| Formula | Space group | System | Method | Remark | Result | experiment |
|---|---|---|---|---|---|---|
| Al8C2S7O | Cm | - | DFT-HSE06 | - | calculated Eg^dir 3.157 eV | - |
| AuGaSnSe4 | I-4 | - | MACE-MPA-0 (machine-learned potential) | - | frequency of the lowest Γ-point optical mode (negative values denote imaginary frequencies) 24.74 1/cm | - |
| AgBi2S3Cl | P2_1/m | - | PBE0@PBE | - | calculated Eg^dir 2.630 eV | - |
| IrCo3Si8 | Cmmm | - | DFT-PBEsol | - | N(E) within ~0.4 eV of EF 0.343 states/eV per atom | - |
| La2CoGa8 | P4/mmm | uniaxial strain ε = +1% along [100] | DFT-PBEsol | - | cell volume per atom 19.3 Å^3/atom | - |
| Pd2AuTe6 | P-31c | - | WC | doubtful: it includes the strain energy of another functional's geometry | formation energy per atom -0.27 eV per atom | - |
| PtAl4Ge | P4/mmm | - | DFT-PBEsol | - | formation energy per atom -0.46 eV per atom | - |
| Li7Mg5Ni4Ag2 | Cm | -0.5% biaxial strain in the (001) plane | DFT-r2SCAN | - | unit-cell parameter a 17.76 Å; lattice constant b 4.388 Å; c lattice constant 7.521 Å; mass per unit volume 3.830 g/cm³; avg. NN distance rNN 2.603 Å; shortest center-to-vertex distance in the Ni coordination polyhedron 2.566 Å | - |
| Co4CuAl5 | R-3m | under biaxial strain of +2% in the (0001) plane | DFT-r2SCAN | - | unit-cell parameter a 4.105 Å; c lattice constant 24.53 Å; mass per unit volume 6.044 g/cm³; avg. NN distance rNN 2.422 Å; shortest center-to-vertex distance in the Co coordination polyhedron 2.408 Å; d_max from Co to its first coordination shell 2.900 Å | - |
| AlSb | Cmcm | - | HSE06+D3(BJ) | - | calculated band gap Eg 0.00 eV | AlSb (phase not stated): band gap = 1.6 eV (indirect, conduction minimum near X) |
| HfTiO4 | P-42_1m | - | DFT (LDA) | - | calculated Eg^dir 2.473 eV | - |
| Nb3VCrN5 | R3m | - | DFT-PBEsol | - | net magnetization 0.18 μ_B/atom | - |